Computed values

We ran PBEsol (partly with r2SCAN force constants) + T-matrix and Boltzmann transport on Cr on the Si site in beta-silicon carbide (neutral, 2 unpaired electrons, 1e20 defects/cm³) (remark: the same calculation in r2SCAN missed its lab check; leaves out scattering by the defect's spin or reorientation; may not be converged in the phonon mesh; from a small supercell, whose images affect the defect strongly) and found that its LTC at 300 K with a 20 nm boundary MFP is 30.2 W/mK, its LTC at 300 K with a 100 nm boundary MFP is 68.8 W/mK and its LTC at 300 K with a 1000 nm boundary MFP is 130 W/mK.